Calculated properties

optB86b-vdW gives a bilayer of SnSSe (S-Sn-Se from the bottom) on GaSe in AbbA BcA stacking (sites lettered from the bottom, anions in capitals, strained to a common lattice) (remark: not checked against measurements) a valence-band maximum (VBM) vs. vacuum above the slab of -5.716 eV and a vacuum-aligned CBM (top-side vacuum reference) of -5.265 eV.